DFT results

formula & system & theory & remark & ΔZPE of reaction (separated reactants → product) [eV] \\
\hline
Si(100)-(2×1):Cl with one Cl on each dimer atom & etch step (*Si)2(*SiCl)SiCl + Cl(g) → (*Si)(*SiCl)SiCl2 + *Si• (Cl• breaking the Si-Si back bond; biaxially strained by -2%), lateral cell area of 1.14 nm² & r2SCAN+rVV10 & its electronic state is in doubt; without the halogen atom's spin-orbit coupling & 0.02 \\